Relaxed structures from a DFT study of Nb on Ga's site in GaN (P63mc)

They can include metastable forms and reference structures, such as a clean host or a free molecule. Learned potentials proposed many of the starting structures, and made any amorphous part.

A periodic cell (Ga149N150Nb, charge +2), relaxed in DD-r2SCAN (18.4% exact exchange):
300
Lattice="15.8551 0 0 -7.9275 13.7309 0 0 0 15.4707" pbc="T T T"
Ga 6.355 1.833 0
Ga 9.497 1.833 -0.001
Ga 3.243 1.853 0.016
Ga 12.609 1.853 0.016
Ga -1.643 4.63 0.016
Ga 1.64 4.63 0.016
Ga 4.773 4.588 0.001
Ga 11.079 4.588 0
Ga -3.181 7.335 -0.001
Ga -0.001 7.337 0.003
Ga 3.178 7.335 0
Ga 7.926 10.048 0.001
Ga -4.752 10.056 -0.001
Ga -1.585 10.071 -0.001
Ga 1.582 10.071 -0.001
Ga 4.749 10.056 0
Ga -6.326 12.741 0.016
Ga 6.323 12.74 0.016
Ga -3.161 12.809 0.003
Ga -0.001 12.813 -0.001
Ga 3.158 12.809 0.003
N -0.002 1.831 1.901
N 3.171 1.832 1.944
N 6.341 1.832 1.942
N 9.511 1.832 1.942
N 12.681 1.832 1.944
N -1.589 4.578 1.944
N 1.586 4.578 1.945
N 4.754 4.577 1.942
N 7.926 4.578 1.941
N 11.098 4.577 1.942
N -3.174 7.323 1.942
N -0.001 7.322 1.944
N 3.171 7.323 1.942
N 6.341 7.323 1.941
N 9.511 7.323 1.941
N -4.759 10.068 1.942
N -1.587 10.069 1.942
N 1.585 10.069 1.942
N 4.756 10.068 1.942
N 7.926 10.071 1.942
N -6.344 12.814 1.945
N -3.173 12.816 1.944
N -0.001 12.816 1.942
N 3.171 12.816 1.944
N 6.341 12.814 1.945
Ga 1.638 0.884 2.611
Ga 4.773 0.91 2.588
Ga 7.926 0.914 2.581
Ga 11.079 0.91 2.588
Ga 14.214 0.884 2.611
Ga -0.002 3.725 2.611
Ga 3.181 3.669 2.594
Ga 6.345 3.663 2.581
Ga 9.507 3.663 2.581
Ga 12.671 3.669 2.594
Ga -1.591 6.426 2.588
Ga 1.588 6.426 2.588
Ga 4.759 6.411 2.581
Ga 7.926 6.408 2.579
Ga 11.093 6.411 2.581
Ga 6.34 9.15 2.581
Ga 9.512 9.15 2.581
Ga -3.171 9.155 2.581
Ga -0.001 9.159 2.58
Ga 3.168 9.155 2.581
Ga -4.744 11.888 2.588
Ga -1.583 11.898 2.58
Ga 1.58 11.898 2.581
Ga 4.741 11.888 2.588
Ga 7.926 11.886 2.594
N 1.581 0.917 4.525
N 4.753 0.916 4.525
N 7.926 0.916 4.522
N 11.099 0.916 4.525
N 14.271 0.917 4.525
N -0.002 3.658 4.525
N 3.168 3.661 4.528
N 6.34 3.662 4.522
N 9.512 3.662 4.522
N 12.684 3.661 4.528
N -1.586 6.406 4.525
N 1.584 6.406 4.525
N 4.755 6.408 4.522
N 7.926 6.408 4.521
N 11.097 6.408 4.522
N -3.172 9.154 4.522
N -0.001 9.154 4.522
N 3.17 9.154 4.522
N 6.34 9.155 4.522
N 9.511 9.155 4.522
N -4.759 11.902 4.525
N -1.587 11.9 4.522
N 1.585 11.9 4.522
N 4.757 11.902 4.525
N 7.926 11.902 4.528
Ga -0.001 1.831 5.172
Ga 3.177 1.834 5.169
Ga 6.344 1.833 5.16
Ga 9.509 1.833 5.16
Ga 12.675 1.834 5.169
Ga -1.593 4.582 5.169
Ga 1.591 4.582 5.169
Ga 4.761 4.58 5.161
Ga 7.926 4.579 5.157
Ga 11.091 4.58 5.161
Ga -3.176 7.325 5.16
Ga -0.001 7.327 5.161
Ga 3.173 7.325 5.159
Ga 6.342 7.323 5.157
Ga 9.51 7.323 5.157
Ga -4.758 10.066 5.16
Ga -1.587 10.07 5.158
Ga 1.584 10.07 5.158
Ga 4.755 10.066 5.16
Ga 7.926 10.063 5.161
Ga -6.342 12.807 5.169
Ga -3.169 12.814 5.161
Ga -0.001 12.815 5.158
Ga 3.167 12.814 5.161
Ga 6.339 12.807 5.169
N -0.002 1.831 7.11
N 3.168 1.83 7.108
N 6.341 1.831 7.101
N 9.512 1.831 7.102
N 12.684 1.83 7.108
N -1.586 4.576 7.108
N 1.583 4.576 7.108
N 4.755 4.577 7.102
N 7.926 4.577 7.1
N 11.097 4.577 7.102
N -3.173 7.323 7.101
N -0.001 7.323 7.102
N 3.17 7.323 7.101
N 6.341 7.324 7.1
N 9.511 7.323 7.1
N -4.759 10.069 7.102
N -1.587 10.069 7.1
N 1.584 10.07 7.1
N 4.755 10.07 7.101
N 7.926 10.07 7.102
N -6.344 12.817 7.108
N -3.172 12.816 7.103
N -0.001 12.816 7.1
N 3.17 12.816 7.102
N 6.341 12.817 7.108
Ga 1.586 0.914 7.742
Ga 4.76 0.914 7.735
Ga 7.926 0.914 7.734
Ga 11.092 0.914 7.735
Ga 14.266 0.914 7.742
Ga -0.001 3.664 7.742
Ga 3.174 3.664 7.736
Ga 6.343 3.662 7.734
Ga 9.51 3.662 7.734
Ga 12.678 3.664 7.736
Ga -1.588 6.413 7.735
Ga 1.585 6.413 7.735
Ga 4.757 6.41 7.734
Ga 7.926 6.408 7.733
Ga 11.096 6.409 7.734
Ga -3.171 9.155 7.733
Ga -0.001 9.156 7.734
Ga 3.169 9.155 7.733
Ga 6.34 9.152 7.734
Ga 9.512 9.152 7.734
Ga -4.754 11.897 7.735
Ga -1.585 11.899 7.734
Ga 1.582 11.899 7.734
Ga 4.751 11.897 7.735
Ga 7.926 11.895 7.736
N 1.584 0.915 9.696
N 4.757 0.915 9.681
N 7.926 0.915 9.678
N 11.095 0.915 9.681
N 14.268 0.915 9.696
N -0.002 3.662 9.696
N 3.172 3.663 9.683
N 6.341 3.662 9.679
N 9.511 3.662 9.679
N 12.68 3.663 9.683
N -1.587 6.41 9.681
N 1.584 6.41 9.681
N 4.756 6.409 9.679
N 7.926 6.408 9.678
N 11.097 6.408 9.679
N -3.172 9.155 9.678
N -0.001 9.155 9.678
N 3.169 9.155 9.678
N 6.34 9.154 9.679
N 9.512 9.154 9.679
N -4.756 11.899 9.681
N -1.586 11.9 9.678
N 1.584 11.9 9.678
N 4.753 11.899 9.681
N 7.926 11.898 9.683
Ga -0.002 1.831 10.303
Ga 3.181 1.834 10.302
Ga 6.345 1.832 10.308
Ga 9.507 1.832 10.308
Ga 12.671 1.834 10.302
Ga -1.596 4.586 10.302
Ga 1.593 4.586 10.302
Ga 4.762 4.581 10.309
Ga 7.926 4.579 10.31
Ga 11.09 4.581 10.31
Ga -3.176 7.326 10.308
Ga -0.001 7.328 10.308
Ga 3.173 7.327 10.308
Ga 6.342 7.323 10.309
Ga 9.51 7.322 10.309
Ga -4.757 10.065 10.308
Ga -1.586 10.07 10.309
Ga 1.584 10.07 10.309
Ga 4.754 10.065 10.308
Ga 7.926 10.062 10.309
Ga -6.341 12.804 10.302
Ga -3.168 12.813 10.309
Ga -0.001 12.815 10.309
Ga 3.166 12.813 10.308
Ga 6.338 12.804 10.302
N -0.001 1.831 12.295
N 3.178 1.834 12.261
N 6.343 1.832 12.256
N 9.51 1.833 12.256
N 12.675 1.834 12.261
N -1.594 4.583 12.261
N 1.591 4.583 12.261
N 4.757 4.578 12.258
N 7.926 4.578 12.256
N 11.095 4.578 12.258
N -3.175 7.324 12.256
N -0.001 7.325 12.257
N 3.172 7.324 12.256
N 6.342 7.323 12.256
N 9.511 7.323 12.256
N -4.758 10.067 12.256
N -1.587 10.069 12.256
N 1.584 10.07 12.255
N 4.756 10.067 12.256
N 7.926 10.068 12.258
N -6.342 12.807 12.261
N -3.171 12.815 12.257
N -0.001 12.816 12.256
N 3.169 12.815 12.257
N 6.339 12.807 12.261
Ga 1.612 0.899 12.818
Ga 14.24 0.9 12.818
Ga -0.002 3.694 12.818
Ga 4.77 0.91 12.883
Ga 7.926 0.913 12.885
Ga 11.082 0.91 12.882
Ga 3.181 3.668 12.883
Ga 6.345 3.663 12.887
Ga 9.507 3.663 12.887
Ga 12.671 3.668 12.883
Ga -1.59 6.424 12.882
Ga 1.587 6.424 12.883
Ga 4.758 6.411 12.887
Ga 7.926 6.408 12.888
Ga 11.094 6.411 12.887
Ga 6.339 9.15 12.887
Ga 9.513 9.15 12.887
Ga -3.171 9.155 12.885
Ga -0.001 9.159 12.887
Ga 3.168 9.155 12.885
Ga -4.746 11.89 12.882
Ga -1.583 11.898 12.887
Ga 1.58 11.898 12.887
Ga 4.743 11.89 12.882
Ga 7.926 11.887 12.883
N 1.596 0.909 14.838
N 4.763 0.91 14.832
N 7.926 0.912 14.832
N 11.089 0.91 14.832
N 14.257 0.909 14.838
N -0.001 3.676 14.839
N 3.169 3.662 14.837
N 6.341 3.66 14.834
N 9.511 3.66 14.834
N 12.683 3.662 14.836
N -1.586 6.418 14.832
N 1.584 6.418 14.832
N 4.754 6.41 14.834
N 7.926 6.408 14.834
N 11.098 6.409 14.834
N -3.169 9.156 14.832
N -0.001 9.156 14.833
N 3.166 9.156 14.832
N 6.339 9.155 14.834
N 9.513 9.154 14.834
N -4.749 11.896 14.832
N -1.585 11.9 14.833
N 1.583 11.9 14.833
N 4.746 11.896 14.832
N 7.926 11.9 14.836
Nb -0.001 1.831 15.433
Ga 7.926 4.58 15.469
Ga 6.343 7.322 15.469
Ga 9.509 7.322 15.469

A periodic cell (Ga149N150Nb, charge +1, net moment 1 μB), relaxed in DD-r2SCAN (18.4% exact exchange):
300
Lattice="15.8551 0 0 -7.9275 13.7309 0 0 0 15.4707" pbc="T T T"
Ga 3.171 1.83 0.012
N -0.017 1.838 1.936
N 6.354 1.834 1.944
N 9.516 1.833 1.941
N 12.679 1.834 1.941
N -1.591 4.58 1.944
N 1.57 4.587 1.934
N 4.766 4.585 1.936
N 7.928 4.578 1.945
N 11.096 4.579 1.943
N -3.174 7.324 1.943
N -0.005 7.326 1.94
N 3.169 7.324 1.942
N 6.343 7.325 1.941
N 9.512 7.324 1.943
N -4.758 10.069 1.945
N -1.586 10.066 1.942
N 1.585 10.069 1.942
N 4.756 10.069 1.942
N 7.926 10.067 1.941
N -6.345 12.803 1.938
N -3.167 12.804 1.944
N 0.001 12.815 1.945
N 3.171 12.816 1.943
N 6.34 12.817 1.943
N 3.172 1.829 2.006
Ga 1.542 0.896 2.529
Ga 4.794 0.894 2.533
Ga 3.167 3.709 2.528
Ga 7.943 0.912 2.574
Ga 11.098 0.915 2.574
Ga 14.254 0.915 2.572
Ga -0.011 3.668 2.575
Ga 6.347 3.666 2.574
Ga 9.514 3.663 2.576
Ga 12.679 3.664 2.576
Ga -1.59 6.411 2.575
Ga 1.578 6.42 2.572
Ga 4.759 6.42 2.57
Ga 7.928 6.411 2.575
Ga 11.096 6.409 2.576
Ga -3.172 9.152 2.576
Ga 0 9.154 2.574
Ga 3.17 9.156 2.575
Ga 6.34 9.155 2.574
Ga 9.511 9.153 2.575
Ga -4.758 11.894 2.573
Ga -1.575 11.889 2.574
Ga 1.589 11.898 2.576
Ga 4.753 11.899 2.575
Ga 7.917 11.892 2.571
N 1.499 0.901 4.496
N 4.856 0.865 4.526
N 7.956 0.909 4.521
N 11.099 0.912 4.519
N 14.245 0.913 4.519
N -0.008 3.667 4.524
N 3.146 3.735 4.49
N 6.336 3.661 4.524
N 9.511 3.662 4.522
N 12.678 3.663 4.522
N -1.59 6.412 4.522
N 1.576 6.427 4.518
N 4.757 6.42 4.517
N 7.925 6.41 4.521
N 11.095 6.41 4.521
N -3.172 9.157 4.522
N 0.003 9.154 4.519
N 3.171 9.155 4.52
N 6.339 9.155 4.519
N 9.51 9.156 4.521
N -4.758 11.909 4.524
N -1.566 11.881 4.52
N 1.59 11.897 4.521
N 4.755 11.898 4.52
N 7.915 11.892 4.518
Nb 3.199 1.803 5.048
Ga -0.067 1.845 5.172
Ga 6.421 1.843 5.175
Ga 9.531 1.833 5.16
Ga 12.669 1.834 5.159
Ga -1.6 4.586 5.158
Ga 1.546 4.622 5.169
Ga 4.777 4.615 5.162
Ga 7.934 4.585 5.157
Ga 11.095 4.582 5.157
Ga -3.176 7.324 5.156
Ga -0.009 7.332 5.158
Ga 3.168 7.331 5.157
Ga 6.346 7.331 5.157
Ga 9.512 7.324 5.156
Ga -4.76 10.061 5.157
Ga -1.578 10.053 5.159
Ga 1.588 10.068 5.156
Ga 4.755 10.07 5.156
Ga 7.921 10.061 5.157
Ga -3.141 12.746 5.173
Ga -6.368 12.775 5.162
Ga 0.014 12.808 5.16
Ga 3.172 12.814 5.156
Ga 6.331 12.813 5.157
N 0 1.831 7.108
N 3.182 1.821 7.097
N 6.352 1.83 7.109
N 9.517 1.832 7.103
N 12.684 1.832 7.102
N -1.586 4.577 7.102
N 1.586 4.574 7.105
N 4.757 4.576 7.097
N 7.927 4.577 7.1
N 11.097 4.578 7.1
N -3.173 7.323 7.1
N -0.001 7.321 7.102
N 3.17 7.321 7.1
N 6.341 7.322 7.1
N 9.512 7.324 7.1
N -4.757 10.07 7.1
N -1.584 10.065 7.102
N 1.585 10.068 7.1
N 4.756 10.069 7.1
N 7.927 10.069 7.1
N -6.343 12.813 7.097
N -3.165 12.806 7.107
N 0.002 12.814 7.103
N 3.172 12.816 7.101
N 6.342 12.817 7.101
Ga 1.573 0.9 7.749
Ga 7.942 0.91 7.746
Ga 11.101 0.914 7.739
Ga 14.262 0.913 7.743
Ga -0.006 3.665 7.745
Ga 3.176 3.675 7.747
Ga 6.347 3.665 7.744
Ga 9.515 3.663 7.737
Ga 12.681 3.663 7.737
Ga -1.588 6.409 7.737
Ga 1.584 6.413 7.742
Ga 4.757 6.414 7.739
Ga 7.928 6.409 7.736
Ga 11.097 6.408 7.736
Ga -3.171 9.152 7.737
Ga 0.002 9.151 7.739
Ga 3.171 9.154 7.736
Ga 6.34 9.154 7.737
Ga 9.512 9.152 7.736
Ga -4.757 11.893 7.743
Ga -1.574 11.889 7.745
Ga 1.59 11.897 7.737
Ga 4.755 11.898 7.736
Ga 7.92 11.895 7.74
Ga 4.786 0.896 7.758
N 1.586 0.916 9.684
N 4.758 0.914 9.686
N 7.928 0.914 9.686
N 11.099 0.915 9.681
N 14.27 0.915 9.683
N 0 3.661 9.685
N 3.171 3.66 9.683
N 6.34 3.661 9.684
N 9.512 3.661 9.68
N 12.683 3.662 9.68
N -1.587 6.408 9.68
N 1.585 6.406 9.682
N 4.756 6.405 9.68
N 7.927 6.408 9.679
N 11.097 6.408 9.679
N -3.172 9.155 9.68
N 0 9.153 9.681
N 3.171 9.153 9.679
N 6.342 9.154 9.679
N 9.513 9.154 9.679
N -4.757 11.902 9.683
N -1.585 11.899 9.685
N 1.586 11.899 9.68
N 4.757 11.9 9.679
N 7.928 11.901 9.681
Ga -0.003 1.831 10.32
Ga 3.171 1.83 10.321
Ga 6.347 1.832 10.322
Ga 9.516 1.832 10.317
Ga 12.682 1.832 10.315
Ga -1.589 4.579 10.315
Ga 1.584 4.578 10.32
Ga 4.757 4.578 10.321
Ga 7.929 4.579 10.315
Ga 11.098 4.578 10.314
Ga -3.173 7.323 10.314
Ga -0.002 7.323 10.315
Ga 3.171 7.324 10.315
Ga 6.343 7.323 10.314
Ga 9.513 7.323 10.314
Ga -4.757 10.067 10.315
Ga -1.585 10.066 10.316
Ga 1.586 10.068 10.314
Ga 4.756 10.069 10.313
Ga 7.927 10.068 10.314
Ga -6.343 12.813 10.321
Ga -3.17 12.811 10.323
Ga 0.003 12.813 10.318
Ga 3.172 12.815 10.315
Ga 6.34 12.814 10.315
N 0.001 1.83 12.264
N 3.171 1.83 12.265
N 6.341 1.829 12.265
N 9.513 1.831 12.259
N 12.683 1.832 12.258
N -1.587 4.578 12.258
N 1.587 4.576 12.263
N 4.754 4.576 12.264
N 7.927 4.577 12.258
N 11.097 4.578 12.258
N -3.172 7.323 12.258
N -0.001 7.323 12.258
N 3.171 7.324 12.257
N 6.342 7.323 12.257
N 9.512 7.323 12.257
N -4.757 10.069 12.258
N -1.586 10.069 12.259
N 1.585 10.069 12.258
N 4.756 10.069 12.257
N 7.927 10.069 12.257
N -6.342 12.817 12.265
N -3.171 12.817 12.265
N 0.001 12.815 12.261
N 3.171 12.815 12.258
N 6.341 12.815 12.258
Ga 1.585 0.916 12.899
Ga 4.756 0.915 12.9
Ga 7.93 0.914 12.892
Ga 11.098 0.915 12.891
Ga 14.266 0.914 12.89
Ga -0.004 3.664 12.889
Ga 3.17 3.661 12.899
Ga 6.344 3.663 12.891
Ga 9.513 3.662 12.891
Ga 12.682 3.663 12.891
Ga -1.588 6.409 12.891
Ga 1.585 6.411 12.889
Ga 4.756 6.411 12.89
Ga 7.927 6.409 12.891
Ga 11.097 6.408 12.891
Ga -3.172 9.153 12.891
Ga 0 9.154 12.89
Ga 3.171 9.155 12.89
Ga 6.341 9.154 12.889
Ga 9.512 9.153 12.891
Ga -4.757 11.897 12.892
Ga -1.583 11.898 12.892
Ga 1.587 11.899 12.892
Ga 4.755 11.899 12.891
Ga 7.924 11.898 12.89
N 7.929 0.914 14.837
N 11.098 0.915 14.835
N 14.265 0.915 14.834
N -0.005 3.664 14.833
N 6.344 3.662 14.837
N 9.512 3.662 14.836
N 12.682 3.663 14.836
N -1.588 6.409 14.835
N 1.584 6.411 14.833
N 4.756 6.411 14.834
N 7.927 6.408 14.836
N 11.097 6.409 14.836
N -3.172 9.154 14.836
N 0 9.155 14.835
N 3.17 9.154 14.835
N 6.341 9.154 14.834
N 9.512 9.154 14.836
N -4.756 11.898 14.837
N -1.584 11.899 14.837
N 1.586 11.9 14.836
N 4.755 11.9 14.835
N 7.924 11.899 14.835
N 1.587 0.918 14.853
N 4.754 0.916 14.854
N 3.17 3.659 14.853
Ga -0.012 1.836 15.459
Ga 6.351 1.834 15.463
Ga 9.516 1.832 15.467
Ga 12.68 1.833 15.466
Ga -1.591 4.58 15.468
Ga 1.575 4.584 15.458
Ga 4.763 4.583 15.459
Ga 7.931 4.58 15.468
Ga 11.097 4.579 15.468
Ga -3.173 7.323 15.468
Ga -0.004 7.325 15.466
Ga 3.17 7.326 15.466
Ga 6.343 7.325 15.466
Ga 9.512 7.323 15.468
Ga -4.758 10.065 15.468
Ga -1.585 10.066 15.467
Ga 1.585 10.069 15.468
Ga 4.755 10.07 15.467
Ga 7.925 10.067 15.466
Ga -6.345 12.806 15.46
Ga -3.169 12.806 15.463
Ga 0.003 12.814 15.468
Ga 3.171 12.815 15.468
Ga 6.338 12.815 15.466

A periodic cell (Ga149N150Nb, net moment 2 μB), relaxed in DD-r2SCAN (18.4% exact exchange):
300
Lattice="15.8551 0 0 -7.9275 13.7309 0 0 0 15.4707" pbc="T T T"
Ga 3.224 1.824 0.007
Ga 6.356 1.833 0.003
Ga 9.498 1.833 0.003
Ga 12.63 1.824 0.007
Ga -1.607 4.627 0.007
Ga 1.606 4.627 0.007
Ga 4.759 4.579 0
Ga 7.927 4.58 0
Ga 11.095 4.579 0
Ga -3.181 7.335 0.003
Ga 3.179 7.335 0.003
Ga 6.344 7.322 0
Ga 9.51 7.322 0
Ga -4.751 10.056 0.003
Ga -1.586 10.07 -0.001
Ga 1.584 10.07 -0.001
Ga 4.75 10.056 0.003
Ga 7.927 10.066 0
Ga -6.31 12.772 0.007
Ga -0.001 12.815 -0.001
Ga 6.309 12.772 0.007
N 3.177 1.831 1.949
N 6.344 1.832 1.947
N 9.51 1.832 1.947
N 12.676 1.831 1.949
N -1.59 4.583 1.949
N 1.588 4.583 1.949
N 4.756 4.577 1.945
N 7.927 4.578 1.945
N 11.097 4.577 1.945
N -3.174 7.325 1.947
N -0.001 7.324 1.944
N 3.172 7.325 1.947
N 6.342 7.323 1.945
N 9.512 7.323 1.945
N -4.757 10.067 1.947
N -1.587 10.069 1.944
N 1.585 10.069 1.944
N 4.755 10.067 1.947
N 7.927 10.069 1.945
N -6.339 12.81 1.949
N -3.171 12.815 1.944
N -0.001 12.816 1.944
N 3.17 12.815 1.944
N 6.338 12.81 1.949
N -0.001 1.831 1.992
Ga 1.584 0.916 2.582
Ga 4.76 0.914 2.583
Ga 7.927 0.915 2.581
Ga 11.094 0.914 2.583
Ga 14.27 0.916 2.582
Ga -0.001 3.66 2.582
Ga 3.17 3.662 2.581
Ga 6.342 3.662 2.579
Ga 9.512 3.662 2.579
Ga 12.683 3.662 2.581
Ga -1.587 6.412 2.583
Ga 1.585 6.412 2.583
Ga 4.757 6.408 2.579
Ga 7.927 6.408 2.579
Ga 11.097 6.408 2.579
Ga -3.171 9.154 2.581
Ga -0.001 9.155 2.578
Ga 3.17 9.154 2.581
Ga 6.342 9.153 2.579
Ga 9.512 9.153 2.579
Ga -4.754 11.898 2.583
Ga -1.585 11.9 2.578
Ga 1.584 11.9 2.578
Ga 4.753 11.898 2.583
Ga 7.927 11.9 2.581
N 1.59 0.913 4.532
N 4.758 0.915 4.527
N 7.927 0.915 4.525
N 11.096 0.915 4.527
N 14.264 0.913 4.532
N -0.001 3.667 4.532
N 3.17 3.661 4.527
N 6.342 3.662 4.523
N 9.512 3.662 4.523
N 12.684 3.661 4.527
N -1.587 6.41 4.527
N 1.585 6.41 4.527
N 4.756 6.408 4.523
N 7.927 6.408 4.523
N 11.097 6.408 4.523
N -3.171 9.154 4.525
N -0.001 9.155 4.522
N 3.17 9.154 4.525
N 6.341 9.153 4.523
N 9.512 9.153 4.523
N -4.756 11.899 4.527
N -1.586 11.9 4.522
N 1.584 11.9 4.522
N 4.755 11.899 4.527
N 7.927 11.901 4.527
Ga -0.001 1.831 5.152
Ga 3.171 1.83 5.161
Ga 6.342 1.832 5.157
Ga 9.511 1.832 5.157
Ga 12.683 1.83 5.161
Ga -1.585 4.578 5.161
Ga 1.584 4.578 5.161
Ga 4.756 4.577 5.156
Ga 7.927 4.577 5.157
Ga 11.097 4.577 5.156
Ga -3.173 7.324 5.157
Ga -0.001 7.325 5.157
Ga 3.171 7.324 5.157
Ga 6.342 7.323 5.157
Ga 9.512 7.323 5.157
Ga -4.757 10.068 5.157
Ga -1.586 10.07 5.156
Ga 1.584 10.07 5.156
Ga 4.756 10.068 5.157
Ga 7.927 10.069 5.156
Ga -6.342 12.816 5.161
Ga -3.17 12.815 5.157
Ga -0.001 12.815 5.156
Ga 3.169 12.815 5.157
Ga 6.34 12.816 5.161
N -0.001 1.831 7.104
N 3.17 1.83 7.107
N 6.342 1.832 7.101
N 9.512 1.832 7.101
N 12.684 1.83 7.107
N -1.585 4.577 7.107
N 1.584 4.577 7.107
N 4.757 4.578 7.1
N 7.927 4.578 7.101
N 11.096 4.578 7.1
N -3.173 7.323 7.101
N -0.001 7.325 7.101
N 3.171 7.323 7.101
N 6.342 7.323 7.101
N 9.512 7.323 7.101
N -4.758 10.068 7.101
N -1.586 10.07 7.101
N 1.585 10.07 7.101
N 4.756 10.068 7.101
N 7.927 10.068 7.1
N -6.342 12.816 7.107
N -3.17 12.815 7.101
N -0.001 12.815 7.101
N 3.169 12.815 7.101
N 6.341 12.816 7.107
Ga 1.582 0.917 7.741
Ga 4.758 0.914 7.733
Ga 7.927 0.915 7.733
Ga 11.096 0.914 7.733
Ga 14.272 0.917 7.741
Ga -0.001 3.658 7.741
Ga 3.173 3.663 7.732
Ga 6.342 3.662 7.734
Ga 9.512 3.662 7.734
Ga 12.681 3.663 7.732
Ga -1.586 6.41 7.733
Ga 1.585 6.41 7.733
Ga 4.757 6.408 7.734
Ga 7.927 6.408 7.735
Ga 11.097 6.408 7.734
Ga -3.171 9.154 7.733
Ga -0.001 9.155 7.735
Ga 3.17 9.154 7.733
Ga 6.342 9.153 7.734
Ga 9.512 9.153 7.734
Ga -4.755 11.899 7.733
Ga -1.586 11.9 7.735
Ga 1.584 11.9 7.735
Ga 4.754 11.899 7.733
Ga 7.927 11.897 7.732
N 1.581 0.918 9.694
N 4.76 0.913 9.676
N 7.927 0.915 9.677
N 11.094 0.913 9.676
N 14.273 0.918 9.694
N -0.001 3.657 9.694
N 3.175 3.664 9.674
N 6.342 3.662 9.679
N 9.512 3.662 9.679
N 12.679 3.664 9.674
N -1.586 6.412 9.676
N 1.585 6.412 9.676
N 4.757 6.408 9.679
N 7.927 6.408 9.679
N 11.097 6.408 9.679
N -3.171 9.154 9.677
N -0.001 9.155 9.679
N 3.17 9.154 9.677
N 6.342 9.153 9.679
N 9.512 9.153 9.679
N -4.754 11.898 9.676
N -1.585 11.9 9.679
N 1.584 11.9 9.679
N 4.752 11.898 9.676
N 7.927 11.895 9.674
Ga -0.001 1.831 10.344
Ga 3.179 1.835 10.303
Ga 6.343 1.831 10.31
Ga 9.51 1.831 10.31
Ga 12.675 1.835 10.303
Ga -1.594 4.582 10.303
Ga 1.592 4.582 10.303
Ga 4.758 4.578 10.313
Ga 7.927 4.577 10.313
Ga 11.096 4.578 10.313
Ga -3.173 7.325 10.31
Ga -0.001 7.325 10.312
Ga 3.172 7.325 10.31
Ga 6.342 7.323 10.313
Ga 9.512 7.323 10.313
Ga -4.757 10.067 10.31
Ga -1.586 10.069 10.312
Ga 1.585 10.069 10.312
Ga 4.755 10.067 10.31
Ga 7.927 10.067 10.313
Ga -6.342 12.806 10.303
Ga -3.171 12.815 10.312
Ga -0.001 12.816 10.312
Ga 3.169 12.815 10.312
Ga 6.34 12.806 10.303
N 3.19 1.838 12.242
N 12.664 1.838 12.242
N -1.602 4.59 12.242
N 1.601 4.59 12.242
N -6.339 12.795 12.242
N 6.338 12.795 12.242
N -0.001 1.831 12.334
N 6.346 1.833 12.254
N 9.507 1.833 12.254
N 4.758 4.579 12.259
N 7.927 4.578 12.257
N 11.095 4.579 12.259
N -3.176 7.327 12.254
N -0.001 7.324 12.257
N 3.175 7.327 12.254
N 6.342 7.323 12.257
N 9.511 7.323 12.257
N -4.757 10.064 12.254
N -1.586 10.069 12.257
N 1.585 10.069 12.257
N 4.755 10.064 12.254
N 7.927 10.066 12.259
N -3.171 12.815 12.257
N -0.001 12.816 12.257
N 3.169 12.815 12.257
Ga 1.634 0.887 12.866
Ga 4.767 0.915 12.889
Ga 7.927 0.915 12.89
Ga 11.086 0.915 12.889
Ga 14.22 0.887 12.866
Ga -0.001 3.718 12.866
Ga 3.172 3.663 12.891
Ga 6.343 3.662 12.891
Ga 9.511 3.662 12.891
Ga 12.681 3.663 12.891
Ga -1.592 6.418 12.889
Ga 1.591 6.418 12.889
Ga 4.757 6.409 12.891
Ga 7.927 6.408 12.891
Ga 11.097 6.409 12.891
Ga -3.172 9.154 12.89
Ga -0.001 9.156 12.891
Ga 3.17 9.154 12.89
Ga 6.341 9.152 12.891
Ga 9.513 9.152 12.891
Ga -4.751 11.89 12.889
Ga -1.585 11.899 12.891
Ga 1.583 11.899 12.891
Ga 4.75 11.89 12.889
Ga 7.927 11.898 12.891
N 1.733 0.83 14.792
N 14.121 0.83 14.792
N 4.792 0.911 14.833
N 7.927 0.913 14.834
N 11.061 0.911 14.833
N 3.169 3.661 14.839
N 6.343 3.663 14.837
N 9.51 3.663 14.837
N 12.685 3.661 14.839
N -0.001 3.832 14.792
N -1.6 6.442 14.833
N 1.599 6.442 14.833
N 4.758 6.409 14.837
N 7.927 6.408 14.836
N 11.096 6.409 14.837
N -3.17 9.155 14.834
N -0.001 9.159 14.835
N 3.168 9.155 14.834
N 6.341 9.152 14.837
N 9.512 9.152 14.837
N -4.735 11.871 14.833
N -1.582 11.898 14.835
N 1.58 11.898 14.835
N 4.733 11.871 14.833
N 7.927 11.902 14.839
Nb -0.001 1.831 15.305
Ga -0.001 7.332 15.469
Ga -3.164 12.811 15.469
Ga 3.163 12.811 15.469
